Simulation summary

Formula & Symmetry & Case & Theory & Calculated E$_g$^dir [eV] & experimental value \\
\hline
CaIn$_2$O$_4$ & No. 227 & -3.6% (001) biaxial strain & TASK & 3.856 & unstrained CaIn2O4 (Pnma): band gap = 3.2 eV (powder, approximate, RuO2-loaded photocatalyst) \\